InMg3 in P63/mmc, tin-for-indium substitution, 1/12 substitution / r2SCAN+rVV10 (remark: doubtful) / ΔE_sub -0.04 eV
orthorhombic MgN2Si in Pna21, rhodium-for-magnesium substitution, 1/8 substitution / SCAN (remark: doubtful: it includes the strain energy of another functional's geometry) / ΔE_sub 5.08 eV